DFT results

interfacial Ge dangling bond (Si₂Ge back-bonds) at SiO2 on unstrained Si0.25Ge0.75(001), 0.9 Å into the Si0.25Ge0.75 from interface 1, total charge 0, reaction: Ge-H + H2O → Ge-OH + H2 by RPBE (remark: one path at one site in one model; an end point may not be fully relaxed; not checked against measurements) -> saddle-point energy measured from the neutral passivated site and a gas-phase H2O molecule at infinite separation 1.95 eV
carbon dangling bond with three silicon back bonds near the interface between SiO2 and the polar surfaces of 4H-SiC, 0.8 Å into the 4H-SiC from interface 2, the C face, (000-1), of 4H-SiC against SiO2, total charge 0, reaction: C-H + H2O → C-OH + H2 by HSE06 hybrid DFT (remark: one path at one site in one model; a lower spin state wasn't relaxed; not checked against measurements) -> saddle-point energy measured from the neutral passivated site and a gas-phase H2O molecule at infinite separation 6.30 eV